DFT results

Formula & Symmetry & Functional & Calculated VBM–CBM gap [eV] \\
\hline
Zn$_{5}$V$_{4}$ & I4/mmm & DFT (PBE) & 0.00 \\
Pt$_{4}$Ir$_{2}$Zr$_{2}$B & I4/mmm & DFT (PBE) & 0.00 \\